First-principles data

Y₇PtS₅ in Cmcm; r2SCAN; bulk resistivity times mean free path along the axis where the product is largest: 45.0 ×10⁻¹⁶ Ω m²
Zr₆Ru₅Ir in Immm; r2SCAN; bulk resistivity times mean free path along the axis where the product is largest: 17.8 ×10⁻¹⁶ Ω m²
LaPdGaAl2 in Imm2; r2SCAN; bulk resistivity times mean free path along the axis where the product is largest: 16.1 ×10⁻¹⁶ Ω m²
NbRuGe in Pnma; r2SCAN; bulk resistivity times mean free path along the axis where the product is largest: 20.4 ×10⁻¹⁶ Ω m²